DFT results

Compound & Space group & Method & Spin moment at the O site [μ_B] \\
\hline
tetragonal KO2 & I4/mmm & AM05 & 0.32 \\
tetragonal CsO2 & I4/mmm & revTPSS & 0.30 \\